Simulation summary

## K2HgO2 (space group I4/mmm), electrons
HSE06+SOC results
Seebeck coefficient at 900 K (doping 1e+18 per cm³): -729 μV/K
Seebeck coefficient at 900 K (doping 1e+19 per cm³): -530 μV/K
Seebeck coefficient at 900 K (doping 1e+20 per cm³): -332 μV/K
Seebeck coefficient at 900 K (doping 1e+21 per cm³): -137 μV/K

## Tl₂Sc₂TeS₆ (space group C2/m), absolute temperature 300 K
r2SCAN+rVV10 results
cubic forces at classical thermal displacements percent of harmonic: 19
four phonon percent of heat carrying phonons scattering: 19
tunnelling percent of conductivity: 18

## Tl₂TeCl₆ (space group Fm-3m), conduction-band electrons
r2SCAN+SOC results
Seebeck coefficient at 600 K (doping 1e+18 per cm³): -657 μV/K
Seebeck coefficient at 600 K (doping 1e+19 per cm³): -459 μV/K
Seebeck coefficient at 600 K (doping 1e+20 per cm³): -266 μV/K
Seebeck coefficient at 600 K (doping 1e+21 per cm³): -95 μV/K

## double perovskite La₂ZnRhO₆
PBEsol+U results
static permittivity: 26